Calculated properties

tetragonal Tb2Pd2Pb (space group P4/mbm), neutral Pb-site vacancy, Pb-rich
functional: r2SCAN
remark: ends as Pd on Pb's site, 4.8 Å from a vacancy of Pd
change in total magnetic moment excluding 4f moments: 0.0 μ_B

hexagonal Ba3NdRu2O9 (space group P6_3/mmc), neutral Ru-site vacancy, Ru-rich
functional: r2SCAN
remark: ends as another defect, in which one Nd atom has moved into the empty site
change in total magnetic moment excluding 4f moments: 2 μ_B

Tb2Ru2O7 pyrochlore, neutral Ru-site vacancy, Ru-rich
functional: r2SCAN
remark: ends as Tb on Ru's site beside a vacancy of Tb
change in total magnetic moment excluding 4f moments: 2 μ_B

cubic Pr2Ru2O7 (space group Fd-3m), neutral Ru-site vacancy, Ru-rich
functional: r2SCAN
remark: ends as Pr on Ru's site beside a vacancy of Pr
change in total magnetic moment excluding 4f moments: 2 μ_B

orthorhombic PmTh2Pd (space group Cmcm), neutral Pm-site vacancy, Pm-rich
functional: r2SCAN
remark: ends as Th on Pm's site beside a vacancy of Th
change in total magnetic moment excluding 4f moments: 0.0 μ_B